formula, space group, theory, remark, result
Sc2RuCu2, I4/mmm, DFT-r2SCAN, -, bulk modulus K 126 GPa
AgRuTaO6, P312, DFT-r2SCAN, -, nearest-neighbour bond length d(Ru–O) 1.94 Å; nearest-neighbour bond length d(Ta–O) 1.98 Å; nearest-neighbour bond length d(Ag–O) 2.31 Å
C3H8CaNO7P, P21, r2SCAN+rVV10, -, 2p-projected electron count per C site in the occupied bands 2.4; DOS-weighted average of E − E_VBM over occupied C 2p states -5.31 eV; 3p-projected electron count per P site in the occupied bands 1.1; DOS-weighted average of E − E_VBM over occupied P 3p states -4.47 eV; 2p-projected electron count per O site in the occupied bands 5.0; DOS-weighted average of E − E_VBM over occupied O 2p states -2.61 eV
thortveitite-type thulium disilicate, -, r2SCAN shifted to the HSE06 gap, 4f levels left out, energy at which direct absorption first reaches 1 per micrometre 7.38 eV; computed energy difference ΔE (absorption onset minus band gap) 0.74 eV; energy at which direct absorption first reaches 10 per micrometre 8.03 eV; α at 589 nm (direct transitions only) 0.00 per μm; photovoltaic efficiency limit of a 0.5 μm film from direct optical transitions 0.0 %
ThNi2H2, P6/mmm, DFT-r2SCAN, -, ρλ figure of merit along the worst transport axis 11.5 ×10⁻¹⁶ Ω m²
K4Al2Nb11O20F, I4/mmm, r2SCAN shifted to the HSE06 gap, -, RI at 589 nm (polarization ⊥ c) 2.23; index of refraction along c at a wavelength of 589 nm 3.76
Ni7(TeO3)6Cl2, R-3, r2SCAN+U, -, effective mass of electrons in the (001) plane 5.5 m₀; me*[001] 8.7 m₀
wurtzite lanthanum nitride, -, r2SCAN shifted to the HSE06 gap, -, static index of refraction (electronic only) 2.48; high-frequency dielectric constant 6.15; refractive index at 589 nm 2.65; long-wavelength refractive-index anisotropy 0.068; Δn at 589 nm 0.091; energy at which direct absorption first reaches 1 per micrometre 2.65 eV
ZrPd4Zn2Ga, P4/mmm, DFT-r2SCAN, -, 4s-projected electron count per Ga site in the occupied bands 1.2; barycentre of the filled part of the Ga 4s band referenced to the Fermi energy -7.44 eV; 4p-projected electron count per Ga site in the occupied bands 2.6; barycentre of the filled part of the Ga 4p band referenced to the Fermi energy -3.80 eV
Ba2As2TeO9, P-1, DFT-r2SCAN, -, electron density-of-states effective mass 3.2 m₀; effective density of states in the conduction band at 300 K 1.4e+20 per cm³; splitting between the lowest and second-lowest conduction bands 0.60 eV; hole effective mass mp* 6.3 m₀; valence-band density-of-states effective mass 9.1 m₀; effective density of states in the valence band at 300 K 6.9e+20 per cm³
Ag3UI2F6, C2/m, r2SCAN+U, -, 4d-projected electron count per Ag site in the occupied bands 9.9; DOS-weighted average of E − E_VBM over occupied Ag 4d states -2.24 eV; 6d-projected electron count per U site in the occupied bands 1.3; DOS-weighted average of E − E_VBM over occupied U 6d states -5.45 eV; 5f-projected electron count per U site in the occupied bands 2.4; DOS-weighted average of E − E_VBM over occupied U 5f states -2.95 eV
ramsdellite TiO2, Pnma, DFT-r2SCAN, -, 3d-projected electron count per Ti site in the occupied bands 1.9; DOS-weighted average of E − E_VBM over occupied Ti 3d states -3.22 eV; 2p-projected electron count per O site in the occupied bands 4.9; DOS-weighted average of E − E_VBM over occupied O 2p states -2.39 eV